## the aqueous equilibrium [SnCl2(H2O)2] ⇌ [SnCl2(OH)]⁻ + H2O + H⁺
r²SCAN-D4/SMD//B3LYP-D4 with no outer waters and a literature proton hydration energy results
remark: the same calculation in ωB97M-V/SMD missed its lab check; the method's mean absolute error on like measurements is 4.0 log units
acid dissociation constant (pKa) at 25 °C: 3.4

## monoclinic zirconium dioxide (space group #14), interstitial Ru (Ruᵢ)
HSE results
remark: a lower state may be missing; a charge may not be stable; the carriers may be the host's own; this method missed its lab check
maximum stable charge state: 5 e

## SnO2 (P42/mnm) with H on 1.04% of the O sites (5.7×10²⁰ cm⁻³), periodic array of neutral dopants, at the undoped r2SCAN lattice, no spin-orbit coupling
TASK on r²SCAN geometries results
remark: the same calculation in HSE06 missed its lab check
calculated doped-minus-undoped band gap difference using the host-like band edges: 0.101 eV

## transition state for diffusion of N into the Si-terminated MnP-type RhSi(011) surface, axes b < a < c, 1.3 N atoms/nm², between its most stable site on the surface and that up to 2.15 Å deep
rev-vdW-DF2 results
maximum host-atom displacement: 0.48 Å
energy cost of distorting the host lattice: 1.57 eV

## silicon carbide (space group #186), S on C's site at the C core of the basal 30° Shockley partial, 4H polytype, Burgers vector 1/3⟨1-100⟩, line along ⟨11-20⟩, glide plane (0001), core structure: glide set, with its core atoms paired along the line, one defect per 12.3 Å of line
HSE06 on r²SCAN geometries results
remark: the same calculation in r2SCAN missed its lab check in Si
binding energy to the dislocation (positive = attractive) at a Fermi level 0.46 eV above the VBM: 0.70 eV
binding energy to the dislocation (positive = attractive) at a Fermi level 2.39 eV above the VBM: 3.47 eV

## clean AlN(11-20), reaction In(CH3)3(g) → In(CH3)2* + CH3* (dissociative adsorption; In(CH3)2 goes to the N atom and CH3 to the Al atom) at two bonded surface atoms (bare Al and bare N), 1.07 nm² cell
ωB97M-V//r²SCAN+rVV10 results
remark: r2SCAN+rVV10 missed its lab check on barriers; a lower path may exist; the saddle covers only part of the step
ΔE‡ (from the adsorbed state): 0.30 eV
TS energy vs. separated reactants: -1.98 eV

## zirconium tin carbide MAX phase, structure optimized with r2SCAN
r²SCAN + SOC results
resistivity–mean free path product for transport along a, constant-λ approximation: 12.4 ×10⁻¹⁶ Ω m²
ρ₀λ product along c (constant mean free path approximation): 25.2 ×10⁻¹⁶ Ω m²
ρ×λ figure of merit (constant mean free path, from the isotropic average of the conductivity tensor): 14.9 ×10⁻¹⁶ Ω m²

## an isolated pair of neutral Rb and Xe atoms, lowest electronic state found, relative to the separate atoms
scalar-relativistic LDA results
remark: not checked against measurements
interatomic potential energy U(r) at r = 0.7 Å: 997.9 eV
interatomic potential energy U(r) at r = 0.8 Å: 609.3 eV
interatomic potential energy U(r) at r = 0.9 Å: 390.8 eV
interatomic potential energy U(r) at r = 1 Å: 263.1 eV
interatomic potential energy U(r) at r = 1.1 Å: 183.2 eV
interatomic potential energy U(r) at r = 1.2 Å: 129.5 eV

## (101̄0) LaCl₃ surface, top La atom (originally bonded to 8 Cl) carrying 1 I (the surface has 1 Cl fewer), 1.96 nm² slab cell
r²SCAN+rVV10 results
Bader charge of the La atom: 2.11 e
Δz(La), outward positive: 0.01 Å
shortest bond distance from the La atom to the surface: 2.87 Å
remaining surface coordination of the La atom, ligands excluded: 7

## reaction Ru(C6H6)(chd)* → Ru(chd)* + C6H6* on Ru/Si-terminated CsCl-type RuSi(110), chd: 1,3-cyclohexadiene
r²SCAN+rVV10//rev-vdW-DF2 results
remark: this method puts whole depositions too far uphill
reaction energy with each species adsorbed separately: -1.55 eV

## tetragonal (P42/nmc) HfO2 with Mo on 6.25% of the cation sites and compensating vacancies on 3.12% of the cation sites, stress-free, one quasi-random Hf29Mo2O64 cell
LDA results
remark: not checked against measurements; the tetragonal cell is distorted, and is tetragonal only on average
ε_∞ (mean): 5.36

## diamond cubic Si (space group Fd-3m), Cu on Si's site, charge +1, spin 1, about C3v symmetry, nucleus: Si with 4 Si at 2.36 Å, 7.7 Å from the atom with the most spin, mean of 6 alike
PBEsol on HSE06 geometries results
remark: the ground state is unsure
net unpaired spin inside the atomic Voronoi polyhedron: 0.014 electrons